According to GFN1-xTB (tight binding), In₇P₅As₂ in Imm2 (Imm2 ordering, 48% unlike pairs) has a relative energy taking the Imm2 atomic ordering with 29% unlike-species pairs as zero of -4.948 meV atom⁻¹.